At the r2SCAN+rVV10 level, Rb₂K₃InI₆ (space group C2/m, No. 12) shows an EFG tensor eigenvalue Vzz for Rb of -0.38 ×10²¹ V/m², an asymmetry parameter of the electric field gradient at Rb of 0.64, a magnitude of the Rb quadrupole coupling constant of 1.24 MHz, a highest pure quadrupole resonance frequency of rubidium of 0.659 MHz, an EFG tensor eigenvalue Vzz for In of -0.38 ×10²¹ V/m² and an asymmetry parameter of the electric field gradient at In of 0.75.

At the r2SCAN level, Ag₈Au₄Ge (space group Pm, No. 6) shows an EFG tensor eigenvalue Vzz for Ge of -5.57 ×10²¹ V/m², an asymmetry parameter of the electric field gradient at Ge of 0.36, a magnitude of the Ge quadrupole coupling constant of 26.4 MHz and a highest pure quadrupole resonance frequency of germanium of 4.35 MHz.

According to r2SCAN+rVV10, K2Li2UTe4 (space group C2/m) has an EFG tensor eigenvalue Vzz for K of -0.39 ×10²¹ V/m², an asymmetry parameter of the electric field gradient at K of 0.28, a magnitude of the K quadrupole coupling constant of 0.572 MHz, a highest pure quadrupole resonance frequency of potassium of 0.290 MHz, an EFG tensor eigenvalue Vzz for Li of -0.023 ×10²¹ V/m² and an asymmetry parameter of the electric field gradient at Li of 0.41.

According to r2SCAN, HfFe2Pd9 (space group P4/mmm) has an EFG tensor eigenvalue Vzz for Hf of -1.50 ×10²¹ V/m², an asymmetry parameter of the electric field gradient at Hf of 0.00, a magnitude of the Hf quadrupole coupling constant of 122 MHz, a highest pure quadrupole resonance frequency of hafnium of 26.2 MHz, an EFG tensor eigenvalue Vzz for Fe of 0.17 ×10²¹ V/m² and an asymmetry parameter of the electric field gradient at Fe of 0.00.

According to r2SCAN, Ag₄SF₄ (space group C2/m, No. 12) has an EFG tensor eigenvalue Vzz for S of 3.13 ×10²¹ V/m², an asymmetry parameter of the electric field gradient at S of 0.59, a magnitude of the S quadrupole coupling constant of 5.24 MHz and a highest pure quadrupole resonance frequency of sulfur of 2.77 MHz.

At the r2SCAN level, FeNi₆Zn₅ (space group Cmmm, No. 65) shows an EFG tensor eigenvalue Vzz for Fe of -0.81 ×10²¹ V/m² and an asymmetry parameter of the electric field gradient at Fe of 0.34.

At the r2SCAN+rVV10 level, Sr₅Bi₃ (space group P6₃/mcm, No. 193) shows an EFG tensor eigenvalue Vzz for Bi of 13.1 ×10²¹ V/m², an asymmetry parameter of the electric field gradient at Bi of 0.66, a magnitude of the Bi quadrupole coupling constant of 134 MHz and a highest pure quadrupole resonance frequency of bismuth of 21.5 MHz.

At the r2SCAN level, Y₂MnIr₄Ga₃ (space group P-4m2, No. 115) shows an EFG tensor eigenvalue Vzz for Y of -0.63 ×10²¹ V/m², an asymmetry parameter of the electric field gradient at Y of 0.82, an EFG tensor eigenvalue Vzz for Mn of 0.65 ×10²¹ V/m², an asymmetry parameter of the electric field gradient at Mn of 0.00, a magnitude of the Mn quadrupole coupling constant of 5.20 MHz and a highest pure quadrupole resonance frequency of manganese of 1.56 MHz.

At the r2SCAN level, Ca2ZrIr3 (space group P63/mmc) shows an EFG tensor eigenvalue Vzz for Ca of 1.71 ×10²¹ V/m², an asymmetry parameter of the electric field gradient at Ca of 0.00, a magnitude of the Ca quadrupole coupling constant of 1.69 MHz, a highest pure quadrupole resonance frequency of calcium of 0.362 MHz, an EFG tensor eigenvalue Vzz for Zr of -15.0 ×10²¹ V/m² and an asymmetry parameter of the electric field gradient at Zr of 0.00.

At the r2SCAN level, Pd₂ZrAl (space group P4/mmm, No. 123) shows an EFG tensor eigenvalue Vzz for Pd of -3.42 ×10²¹ V/m², an asymmetry parameter of the electric field gradient at Pd of 0.00, a magnitude of the Pd quadrupole coupling constant of 54.5 MHz, a highest pure quadrupole resonance frequency of palladium of 16.4 MHz, an EFG tensor eigenvalue Vzz for Zr of -6.64 ×10²¹ V/m² and an asymmetry parameter of the electric field gradient at Zr of 0.00.

According to r2SCAN+U+rVV10, RbAgMn₂Br₆ (space group C2/c, No. 15) has an EFG tensor eigenvalue Vzz for Mn of 1.58 ×10²¹ V/m², an asymmetry parameter of the electric field gradient at Mn of 0.74, a magnitude of the Mn quadrupole coupling constant of 12.6 MHz and a highest pure quadrupole resonance frequency of manganese of 3.48 MHz.

At the r2SCAN level, LaMgRhSn2 (space group P4/nmm) shows an EFG tensor eigenvalue Vzz for La of 8.47 ×10²¹ V/m², an asymmetry parameter of the electric field gradient at La of 0.00, a magnitude of the La quadrupole coupling constant of 42.2 MHz, a highest pure quadrupole resonance frequency of lanthanum of 9.04 MHz, an EFG tensor eigenvalue Vzz for Mg of -0.65 ×10²¹ V/m² and an asymmetry parameter of the electric field gradient at Mg of 0.00.

According to r2SCAN+rVV10, CsBeBr₃ (space group C2/m, No. 12) has an EFG tensor eigenvalue Vzz for Cs of 1.79 ×10²¹ V/m², an asymmetry parameter of the electric field gradient at Cs of 0.44, a magnitude of the Cs quadrupole coupling constant of 0.148 MHz, a highest pure quadrupole resonance frequency of cesium of 0.031 MHz, an EFG tensor eigenvalue Vzz for Be of -0.21 ×10²¹ V/m² and an asymmetry parameter of the electric field gradient at Be of 0.88.

At the r2SCAN level, TlEuMo2O8 (space group P4/nnc) shows an EFG tensor eigenvalue Vzz for Tl of 7.40 ×10²¹ V/m², an asymmetry parameter of the electric field gradient at Tl of 0.00, an EFG tensor eigenvalue Vzz for Mo of -5.63 ×10²¹ V/m², an asymmetry parameter of the electric field gradient at Mo of 0.00, a magnitude of the Mo quadrupole coupling constant of 2.99 MHz and a highest pure quadrupole resonance frequency of molybdenum of 0.898 MHz.

At the r2SCAN level, Y₂RhAu₃Ga₄ (space group P-4m2, No. 115) shows an EFG tensor eigenvalue Vzz for Y of 3.25 ×10²¹ V/m², an asymmetry parameter of the electric field gradient at Y of 0.32, an EFG tensor eigenvalue Vzz for Rh of -3.80 ×10²¹ V/m² and an asymmetry parameter of the electric field gradient at Rh of 0.00.

According to r2SCAN, Ba₂Cu₂TeSeF₂ (space group P4mm, No. 99) has an EFG tensor eigenvalue Vzz for Se of -4.88 ×10²¹ V/m², an asymmetry parameter of the electric field gradient at Se of 0.00, an EFG tensor eigenvalue Vzz for F of 0.58 ×10²¹ V/m² and an asymmetry parameter of the electric field gradient at F of 0.35.

At the r2SCAN level, Sc₄BiP₂ (space group Cmcm, No. 63) shows an EFG tensor eigenvalue Vzz for Bi of -24.9 ×10²¹ V/m², an asymmetry parameter of the electric field gradient at Bi of 0.26, a magnitude of the Bi quadrupole coupling constant of 254 MHz, a highest pure quadrupole resonance frequency of bismuth of 42.2 MHz, an EFG tensor eigenvalue Vzz for P of -0.98 ×10²¹ V/m² and an asymmetry parameter of the electric field gradient at P of 0.10.

According to r2SCAN+rVV10, CrSnTe₃ (space group P2₁/m, No. 11) has an EFG tensor eigenvalue Vzz for Cr of 0.87 ×10²¹ V/m², an asymmetry parameter of the electric field gradient at Cr of 0.51, a magnitude of the Cr quadrupole coupling constant of 3.17 MHz, a highest pure quadrupole resonance frequency of chromium of 1.65 MHz, an EFG tensor eigenvalue Vzz for Sn of -2.04 ×10²¹ V/m² and an asymmetry parameter of the electric field gradient at Sn of 0.87.

At the r2SCAN level, Sc₄MgGa₅ (space group P4/mmm, No. 123) shows an EFG tensor eigenvalue Vzz for Mg of -0.42 ×10²¹ V/m², an asymmetry parameter of the electric field gradient at Mg of 0.00, a magnitude of the Mg quadrupole coupling constant of 2.00 MHz and a highest pure quadrupole resonance frequency of magnesium of 0.601 MHz.

At the r2SCAN+rVV10 level, Sr₃Al₂As₄ (space group C2/c, No. 15) shows an EFG tensor eigenvalue Vzz for Al of 0.46 ×10²¹ V/m², an asymmetry parameter of the electric field gradient at Al of 0.56, a magnitude of the Al quadrupole coupling constant of 1.63 MHz and a highest pure quadrupole resonance frequency of aluminum of 0.463 MHz.

At the r2SCAN level, magnetoplumbite-type PbAl₁₂O₁₉ shows an EFG tensor eigenvalue Vzz for Pb of 0.88 ×10²¹ V/m² and an asymmetry parameter of the electric field gradient at Pb of 0.00.

According to r2SCAN, CrFe₈ (space group I4/mmm, No. 139) has an EFG tensor eigenvalue Vzz for Cr of 2.04 ×10²¹ V/m², an asymmetry parameter of the electric field gradient at Cr of 0.00, a magnitude of the Cr quadrupole coupling constant of 7.40 MHz and a highest pure quadrupole resonance frequency of chromium of 3.70 MHz.

According to r2SCAN+U, BaNi₂V₂O₈ (space group R-3, No. 148) has an EFG tensor eigenvalue Vzz for Ba of 4.07 ×10²¹ V/m², an asymmetry parameter of the electric field gradient at Ba of 0.00, a magnitude of the Ba quadrupole coupling constant of 23.2 MHz, a highest pure quadrupole resonance frequency of barium of 11.6 MHz, an EFG tensor eigenvalue Vzz for Ni of 0.33 ×10²¹ V/m² and an asymmetry parameter of the electric field gradient at Ni of 0.00.

According to r2SCAN+rVV10, KMgInP₂ (space group C2/m, No. 12) has an EFG tensor eigenvalue Vzz for K of -2.11 ×10²¹ V/m², an asymmetry parameter of the electric field gradient at K of 0.30, a magnitude of the K quadrupole coupling constant of 3.07 MHz, a highest pure quadrupole resonance frequency of potassium of 1.56 MHz, an EFG tensor eigenvalue Vzz for Mg of 0.88 ×10²¹ V/m² and an asymmetry parameter of the electric field gradient at Mg of 0.50.